Simulation summary

| compound | system | method | remark | result |
|---|---|---|---|---|
| a 3-atom Pt cluster on bare TiN(111), ending in Ti | lowest form found, unreacted with the surface | r2SCAN+rVV10 | this method missed its lab check; the program warned about an electronic state; the slab's magnetism may be an artefact | Eb = [n E_adatom/slab − E_cluster/slab − (n − 1) E_slab]/n 0.10 eV; energy required to detach a single atom from the cluster onto the bare surface as an isolated adatom 0.20 eV; energy per metal atom referenced to the bulk phase of the metal -1.11 eV; energy released per atom on forming the adsorbed cluster from free gas-phase atoms (positive if exothermic) 7.22 eV |
| a 5-atom Cu cluster on bare tetragonal W2N(001), of the β-Mo2N type | lowest form found, unreacted with the surface | DFT (PBEsol) | the same calculation in r2SCAN+rVV10 missed its lab check; a much lower form may have been missed; the surface is metastable, as it has a lower form | Eb = [n E_adatom/slab − E_cluster/slab − (n − 1) E_slab]/n 0.06 eV; energy required to detach a single atom from the cluster onto the bare surface as an isolated adatom 0.32 eV; energy per metal atom referenced to the bulk phase of the metal 0.10 eV; energy released per atom on forming the adsorbed cluster from free gas-phase atoms (positive if exothermic) 3.98 eV; energy required to break up into separate 3- and 2-atom clusters on the surface 1.19 eV |
| 3-atom Ta cluster on bare NiSi(010), in the setting Pnma, whose b is the shortest axis | putative ground state, reactive adsorption included | RPBE | the same calculation in r2SCAN+rVV10 missed its lab check; may include a change of the surface itself; it reacts with the surface, and a lower structure may well be missing; the thin slab distorts; the surface is metastable, as it has a lower form | Eb = [n E_adatom/slab − E_cluster/slab − (n − 1) E_slab]/n 0.30 eV; energy per metal atom referenced to the bulk phase of the metal 0.20 eV; energy released per atom on forming the adsorbed cluster from free gas-phase atoms (positive if exothermic) 7.27 eV |
| Cu_2/MgO(100) (clean surface) | most stable cluster geometry obtained, surface reaction not included | rev-vdW-DF2 | the same calculation in r2SCAN+rVV10 missed its lab check | Eb = [n E_adatom/slab − E_cluster/slab − (n − 1) E_slab]/n 0.80 eV; energy required to detach a single atom from the cluster onto the bare surface as an isolated adatom 1.60 eV; energy per metal atom referenced to the bulk phase of the metal 1.75 eV; energy released per atom on forming the adsorbed cluster from free gas-phase atoms (positive if exothermic) 1.84 eV |
| Al ad-cluster of 4 atoms on Rh(111) | most stable cluster geometry obtained, surface reaction not included | RPBE | the same calculation in r2SCAN+rVV10 missed its lab check; a larger cell may hold a lower, longer shape | Eb = [n E_adatom/slab − E_cluster/slab − (n − 1) E_slab]/n 0.15 eV; energy required to detach a single atom from the cluster onto the bare surface as an isolated adatom 0.13 eV; energy per metal atom referenced to the bulk phase of the metal -0.95 eV; energy released per atom on forming the adsorbed cluster from free gas-phase atoms (positive if exothermic) 4.11 eV; energy required to break up into separate 2- and 2-atom clusters on the surface 0.43 eV |
| Ru_2 on the (101) face of α-cristobalite SiO₂, single silanol number 4.9 OH/nm² | most stable cluster geometry obtained, surface reaction not included | r2SCAN+rVV10 | this method missed its lab check; may include a change of the surface itself; rests on an intact structure that is metastable against reacting with the surface | Eb = [n E_adatom/slab − E_cluster/slab − (n − 1) E_slab]/n 1.28 eV; energy required to detach a single atom from the cluster onto the bare surface as an isolated adatom 2.55 eV |
| Pt4 cluster adsorbed on monolayer WS₂ | most stable cluster geometry obtained, surface reaction not included | HSE06+D3(BJ)//r2SCAN+rVV10 | the same calculation in r2SCAN+rVV10 missed its lab check | Eb = [n E_adatom/slab − E_cluster/slab − (n − 1) E_slab]/n 0.95 eV; energy released per atom on forming the adsorbed cluster from free gas-phase atoms (positive if exothermic) 3.67 eV; energy required to break up into separate 2- and 2-atom clusters on the surface 2.99 eV |
| Mo5 cluster adsorbed on monolayer MoS₂ | most stable cluster geometry obtained, surface reaction not included | DFT (PBEsol) | the same calculation in r2SCAN+rVV10 missed its lab check; rests on an intact structure that is metastable against reacting with the surface | Eb = [n E_adatom/slab − E_cluster/slab − (n − 1) E_slab]/n 2.43 eV; energy required to detach a single atom from the cluster onto the bare surface as an isolated adatom 3.30 eV; energy per metal atom referenced to the bulk phase of the metal 2.71 eV; energy released per atom on forming the adsorbed cluster from free gas-phase atoms (positive if exothermic) 4.41 eV; energy required to break up into separate 3- and 2-atom clusters on the surface 4.63 eV |